DFT results

crystal & symmetry & theory & remark & alloy formation enthalpy from the F$\bar{4}$3m parent compounds ScCu$_{4}$Sn and ScAu$_{4}$Sn [meV/atom] \\
\hline
ScCuAu$_{3}$Sn & No. 160 & PBEsol & doubtful: the cell and its end members may not have kept one structure & -31.49 \\